{"formula": "Si5GeN8", "sg": "Pm", "case": "neutral N vacancy (site 5 of 8), 28-atom cell", "xc": "LDA", "remark": "doubtful", "net spin moment of the cell [μB]": 0.167, "largest spin moment on one atom [μB]": 0.056}